Computed values

HSE06 on r2SCAN geometries gives an O atom (bonded to 3 Ga; 2.80 Å from the defect) at an O vacancy (charge +2; the missing O was bonded to 3 Ga; nearest metals Ga at 2.0 Å, Ga at 2.1 Å, Ga at 2.7 Å, Ga at 2.7 Å and Zn at 3.2 Å) in amorphous gallium zinc oxide with an atomic Ga:Zn ratio of 5:1 (remark: such values missed their lab check; a learned potential made the glass) a quadrupole coupling C_Q of ¹⁷O of 6.37 MHz.
DFT-r2SCAN predicts that an O atom (bonded to 1 In and 2 Zn; to 1 In and 3 Zn without the defect; 3.05 Å from the defect) at an O vacancy holding one H (charge +1; as H on metal; the missing O was bonded to 1 In and 3 Zn; nearest metals In at 2.0 Å, Zn at 2.1 Å, Zn at 2.3 Å, Zn at 3.1 Å and Zn at 3.2 Å) in amorphous indium zinc oxide with an atomic In:Zn ratio of 1:5 (remark: such values missed their lab check; a learned potential made the glass) has a quadrupole coupling C_Q of ¹⁷O of 5.11 MHz and a field-gradient asymmetry η of 0.07.
r2SCAN with semicore states predicts that an O atom (bonded to 4 In at 2.17 to 2.23 Å) in amorphous In-Ga-Zn-O (In:Ga:Zn = 10:1:1) (quenched sample no. 7, free of defects) (remark: such values missed their lab check; a learned potential made the glass) has a quadrupole coupling C_Q of ¹⁷O of 2.44 MHz.
DFT-r2SCAN gives an O atom (bonded to 1 Ga and 2 Zn; 2.75 Å from the defect) at an O vacancy with one H 2.4 Å away (charge -1; as H on metal; the missing O was bonded to 1 Ga and 2 Zn; the metals nearest to the vacant site are Zn at 1.5 Å, Ga at 1.6 Å, Zn at 1.6 Å, Zn at 3.5 Å and Ga at 3.6 Å) in underdense amorphous InGaZnO4 of density 5.24 g/cm³ (remark: such values missed their lab check; a learned potential made the glass; metals trap two of the electrons, and in HSE06 such forms are almost never as stable as charge +1) a quadrupole coupling C_Q of ¹⁷O of 5.08 MHz and a field-gradient asymmetry η of 0.87.
DFT-r2SCAN predicts that an O atom (bonded to 3 Ga; 2.68 Å from the defect) at an O vacancy (charge +2; the missing O was bonded to 3 Ga; nearest metals Ga at 2.0 Å, Ga at 2.0 Å, Ga at 2.3 Å, Ga at 2.8 Å and Ga at 3.0 Å) in amorphous indium gallium oxide with an atomic In:Ga ratio of 1:5 (remark: such values missed their lab check; a learned potential made the glass) has a quadrupole coupling C_Q of ¹⁷O of 6.23 MHz and a field-gradient asymmetry η of 0.19.
DFT-r2SCAN predicts that an O atom (bonded to 1 In and 3 Ga; to 3 Ga without the defect; 3.34 Å from the defect) at interstitial H (charge -1; as a hydroxyl; nearest metals Ga at 2.4 Å, Ga at 2.6 Å, In at 2.6 Å, Ga at 2.7 Å and In at 3.0 Å) in amorphous indium gallium oxide with an atomic In:Ga ratio of 1:2 (remark: such values missed their lab check; a learned potential made the glass; metals trap two of the electrons, and in HSE06 such forms are almost never as stable as charge +1) has a quadrupole coupling C_Q of ¹⁷O of 4.56 MHz and a field-gradient asymmetry η of 0.53.
LAK on r2SCAN geometries predicts that an O atom (bonded to 3 In and 1 Zn; 3.81 Å from the defect) at an O vacancy (charge +2; the missing O was bonded to 1 Ga and 3 Zn; nearest metals Zn at 2.0 Å, Zn at 2.1 Å, Zn at 2.1 Å, Ga at 2.5 Å and Zn at 3.2 Å) in amorphous In-Ga-Zn-O (In:Ga:Zn = 1:3:6) (remark: such values missed their lab check; a learned potential made the glass) has a quadrupole coupling C_Q of ¹⁷O of 3.30 MHz.
r2SCAN with semicore states gives an O atom (bonded to 3 In at 2.08 to 2.14 Å) in amorphous indium gallium oxide with an atomic In:Ga ratio of 2:1 (quenched sample no. 4, free of defects) (remark: such values missed their lab check; a learned potential made the glass) a quadrupole coupling C_Q of ¹⁷O of 2.27 MHz.
r2SCAN with semicore states gives an O atom (bonded to 2 Ga and 1 Zn at 1.83 to 1.92 Å) in amorphous In-Ga-Zn-O (In:Ga:Zn = 2:3:1) (quenched sample no. 4, free of defects) (remark: such values missed their lab check; a learned potential made the glass) a quadrupole coupling C_Q of ¹⁷O of 4.74 MHz.
DFT-r2SCAN gives an O atom (bonded to 1 In and 2 Ga; 2.62 Å from the defect) at an O vacancy holding two H (charge 0; as two H on metals; the missing O was bonded to 1 In, 1 Ga and 1 Zn; nearest metals Ga at 1.8 Å, Zn at 1.9 Å, In at 2.2 Å, Ga at 3.2 Å and Ga at 3.5 Å) in amorphous In-Ga-Zn-O (In:Ga:Zn = 3:2:1) (remark: such values missed their lab check; a learned potential made the glass) a quadrupole coupling C_Q of ¹⁷O of 5.87 MHz and a field-gradient asymmetry η of 0.37.
DFT-r2SCAN gives an O atom (bonded to 2 In and 1 Zn; 2.63 Å from the defect) at an O vacancy holding one H (charge +1; as H on metal; the missing O was bonded to 3 In and 1 Zn; nearest metals In at 2.1 Å, Zn at 2.4 Å, In at 2.6 Å, In at 2.7 Å and In at 3.0 Å) in amorphous indium zinc oxide with an atomic In:Zn ratio of 2:1 (remark: such values missed their lab check; a learned potential made the glass; includes a lasting rearrangement of the glass) a quadrupole coupling C_Q of ¹⁷O of -2.57 MHz and a field-gradient asymmetry η of 0.63.
LAK on r2SCAN geometries gives an O atom (bonded to 1 In and 2 Zn; 3.39 Å from the defect) at interstitial H (charge +1; as a hydroxyl; nearest metals Ga at 2.2 Å, Zn at 2.4 Å, Zn at 2.6 Å, Ga at 2.9 Å and In at 2.9 Å) in amorphous In-Ga-Zn-O (In:Ga:Zn = 2:1:3) (remark: such values missed their lab check; a learned potential made the glass) a quadrupole coupling C_Q of ¹⁷O of 5.10 MHz.
LAK on r2SCAN geometries predicts that an O atom (bonded to 1 In, 1 Ga and 1 Zn; 2.85 Å from the defect) at an O vacancy (charge 0; the missing O was bonded to 1 In and 2 Ga; nearest metals Ga at 1.5 Å, Ga at 1.6 Å, In at 2.3 Å, Zn at 2.9 Å and Zn at 2.9 Å) in amorphous In-Ga-Zn-O (In:Ga:Zn = 1:2:1) (remark: such values missed their lab check; a learned potential made the glass; the sign means little, as η is near 1) has a quadrupole coupling C_Q of ¹⁷O of 4.24 MHz.
HSE06 on r2SCAN geometries gives an O atom (bonded to 1 Ga and 2 Zn; 2.78 Å from the defect) at an O vacancy holding two H (charge 0; as two H on metals; the missing O was bonded to 4 Zn; nearest metals Zn at 2.0 Å, Zn at 2.1 Å, Zn at 2.4 Å, Zn at 2.8 Å and Zn at 2.9 Å) in amorphous Ga-Zn oxide (Ga:Zn = 1:5) (remark: such values missed their lab check; a learned potential made the glass; includes a lasting rearrangement of the glass; the sign means little, as η is near 1) a quadrupole coupling C_Q of ¹⁷O of -5.17 MHz.
LAK on r2SCAN geometries predicts that an O atom (bonded to 3 Ga; 2.83 Å from the defect) at an O vacancy holding one H (charge +1; as H on metal; the missing O was bonded to 3 Ga; nearest metals Ga at 1.7 Å, Ga at 2.1 Å, Ga at 2.3 Å, Ga at 3.3 Å and Ga at 3.3 Å) in amorphous Ga2O3 (a-Ga2O3) (remark: such values missed their lab check; a learned potential made the glass) has a quadrupole coupling C_Q of ¹⁷O of 5.80 MHz.
LAK on r2SCAN geometries predicts that an O atom (bonded to 4 In; 3.31 Å from the defect) at interstitial H (charge +1; as a hydroxyl; nearest metals In at 2.6 Å, In at 2.6 Å, In at 2.8 Å, Zn at 2.9 Å and Zn at 3.1 Å) in amorphous indium zinc oxide with an atomic In:Zn ratio of 1:1 (remark: such values missed their lab check; a learned potential made the glass) has a quadrupole coupling C_Q of ¹⁷O of 2.34 MHz.
DFT-r2SCAN predicts that an O atom (bonded to 3 Ga and 1 Zn; 3.06 Å from the defect) at interstitial H (charge +1; as a hydroxyl; nearest metals Zn at 2.5 Å, Ga at 2.6 Å, In at 2.6 Å, Ga at 2.8 Å and Ga at 2.8 Å) in amorphous In-Ga-Zn-O (In:Ga:Zn = 1:4:1) (remark: such values missed their lab check; a learned potential made the glass; includes a lasting rearrangement of the glass) has a quadrupole coupling C_Q of ¹⁷O of -1.22 MHz and a field-gradient asymmetry η of 0.12.
r2SCAN with semicore states gives an O atom (bonded to 2 In and 1 Ga at 1.84 to 2.11 Å) in amorphous indium gallium oxide with an atomic In:Ga ratio of 1:1 (quenched sample no. 7, free of defects) (remark: such values missed their lab check; a learned potential made the glass) a quadrupole coupling C_Q of ¹⁷O of 4.15 MHz.
HSE06 on r2SCAN geometries predicts that an O atom (bonded to 2 In and 1 Ga; 3.76 Å from the defect) at interstitial H (charge +1; as a hydroxyl; nearest metals Ga at 2.7 Å, In at 2.7 Å, In at 2.8 Å, In at 2.9 Å and In at 3.0 Å) in amorphous In-Ga-Zn-O (In:Ga:Zn = 4:1:1) (remark: such values missed their lab check; a learned potential made the glass; includes a lasting rearrangement of the glass) has a quadrupole coupling C_Q of ¹⁷O of 4.06 MHz.
r2SCAN with semicore states predicts that an O atom (bonded to 3 In at 2.07 to 2.08 Å) in amorphous In-Ga-Zn oxide (In:Ga:Zn = 3:1:1) (defect-free, quenched sample 7) (remark: such values missed their lab check; a learned potential made the glass) has a quadrupole coupling C_Q of ¹⁷O of 5.63 MHz.
DFT-r2SCAN predicts that an O atom (bonded to 1 In, 1 Ga and 2 Zn; 3.48 Å from the defect) at interstitial H (charge +1; as a hydroxyl; nearest metals Zn at 2.4 Å, In at 2.6 Å, In at 2.7 Å, Zn at 2.9 Å and Zn at 3.0 Å) in amorphous In-Ga-Zn-O (In:Ga:Zn = 1:1:2) (remark: such values missed their lab check; a learned potential made the glass) has a quadrupole coupling C_Q of ¹⁷O of -1.49 MHz and a field-gradient asymmetry η of 0.34.
LAK on r2SCAN geometries gives an O atom (bonded to 1 Ga and 3 Zn; 2.55 Å from the defect) at an O vacancy (charge +2; the missing O was bonded to 1 Ga and 3 Zn; nearest metals Ga at 2.1 Å, Zn at 2.4 Å, Zn at 2.4 Å, Zn at 2.6 Å and Zn at 3.3 Å) in amorphous Ga-Zn oxide (Ga:Zn = 1:2) (remark: such values missed their lab check; a learned potential made the glass; includes a lasting rearrangement of the glass) a quadrupole coupling C_Q of ¹⁷O of -1.26 MHz.
DFT-r2SCAN predicts that an O atom (bonded to 1 Ga and 3 Zn; 2.58 Å from the defect) at interstitial H (charge -1; as a hydroxyl; nearest metals Zn at 2.4 Å, Zn at 2.5 Å, Ga at 2.6 Å, Ga at 2.8 Å and Zn at 3.0 Å) in amorphous Ga-Zn oxide (Ga:Zn = 1:1) (remark: such values missed their lab check; a learned potential made the glass; metals trap two of the electrons; includes a lasting rearrangement of the glass; the sign means little, as η is near 1) has a quadrupole coupling C_Q of ¹⁷O of -3.56 MHz and a field-gradient asymmetry η of 0.95.
LAK on r2SCAN geometries predicts that an O atom (bonded to 2 Ga and 1 Zn at 1.81 to 1.95 Å) (the higher in coupling of 2 such) in amorphous Ga-Zn oxide (Ga:Zn = 2:1) (defect-free, quenched sample 7) (remark: such values missed their lab check; a learned potential made the glass) has a quadrupole coupling C_Q of ¹⁷O of 5.12 MHz.